We ran r2SCAN+rVV10 on Cs2 H2 S1 Se1 (space group Pm, #6) and found that its stabilisation energy of the self-trapped hole relative to the delocalised hole is 0.76 eV and its single-particle level of the hole polaron measured from the VBM is 2.35 eV. We ran DFT (r2SCAN) on Al3 Os2 (space group I4/mmm, #139) and found that its average volume per atom is 13.7 Å^3/atom. We ran DFT (r2SCAN) on Th4N5H (space group P2/m) and found that its average volume per atom is 16.4 Å^3/atom. We ran PBE0 on Ac2 O5 Si1 (space group P21/c, #14) and found that its average volume per atom is 16.0 Å^3/atom. When Co1 Nb1 (space group Pm-3m, #221) is calculated with DFT (r2SCAN), the average volume per atom is 14.6 Å^3/atom. When Be1 Ga2 N4 Si1 (space group I-42m, #121) is calculated with DFT (r2SCAN), the magnetic moment is 0.00 μ_B/atom. When Ge1 Nb2 O10 Rb2 Sr2 (space group P4/mmm, #123) is calculated with DFT (r2SCAN), the E_f is -2.73 eV/atom. We ran r2SCAN+U+rVV10 on the (0 0 1) copper(II) oxide surface (space group P-1, #2) and found that its surface energy σ is 1.43 J/m^2. We ran DFT (r2SCAN) on Nb1 Ni6 Sc1 (space group P-6m2, #187) and found that its magnetic moment is 0.00 μ_B/atom. We ran r2SCAN+rVV10 on Cs2 F2 O11 Sr3 Ti4 (space group Fmm2, #42) and found that its crystal density is 5.18 g/cm^3 and its cohesive energy per atom is 6.12 eV/atom. We ran DFT (r2SCAN) on Mo35 N19 Ta1 (space group Cm, #8) and found that its bulk elastic modulus is 321 GPa. We ran r2SCAN+rVV10 on As2 Ga1 K1 Sr4 Te3 (space group P21/c, #14) and found that its calculated bandgap energy is 1.63 eV. When CsCu7 (space group P-3m1) is calculated with r2SCAN+rVV10, the crystal density is 5.36 g/cm^3, the ΔE vs. competing phases is 39 meV/atom, the cohesive energy per atom is 3.67 eV/atom and the density of states at the Fermi level is 0.38 per eV per atom. We ran DFT (r2SCAN) on Ag1 Al1 Bi1 Ca1 Y4 (space group Fmmm, #69) and found that its magnetic moment is 0.00 μ_B/atom. When Mg6 O8 Zr1 (space group Fm-3m, #225) is calculated with DFT (r2SCAN), the crystal density is 3.84 g/cm^3, the ΔE vs. competing phases is 139 meV/atom and the cohesive energy per atom is 5.57 eV/atom. When O5 Sc2 Sr2 (space group C2/m, #12) is calculated with an estimate of Ce³⁺'s light (r2SCAN+U ΔSCF and a learned potential's force constants, scaled to measurement), the estimated Ce³⁺ 5d→4f emission energy is 2.37 eV. When B16 Hg2 Mo2 Ta5 Ti2 (space group R-3m, #166) is calculated with DFT (r2SCAN), the E_f is -0.68 eV/atom. When Pd2AuGe (space group Pnma) is calculated with DFT (r2SCAN), the G is 24.1 GPa and the tensile modulus is 68.2 GPa. We ran DFT (r2SCAN) on the (100) surface of ZnO (space group Cmmm) and found that its surface energy σ is 0.66 J/m^2. We ran DFT (r2SCAN) on F19 H20 Mg5 O21 Y1 Zn14 (space group P1, #1) and found that its magnetic moment is 0.00 μ_B/atom. We ran r2SCAN+U on Al1 O36 Ti17 (space group I-4m2, #119) (remark: the magnetic order is undecided) and found that its maximum local magnetic moment is 0.14 μ_B, its saturation magnetic polarisation Js is 0.02 T and its magnitude of the spin polarisation of the Fermi-level density of states is 68 %. When Al2 As4 Ba3 (space group Pnma, #62) is calculated with r2SCAN+rVV10, the bulk elastic modulus is 43 GPa. When CaMg4Te5 (space group R-3m) is calculated with evGW0, the calculated bandgap energy is 2.13 eV. We ran hybrid DFT (HSE06) on Br2 F2 Sn1 (space group I4/mmm, #139) and found that its calculated bandgap energy is 2.59 eV.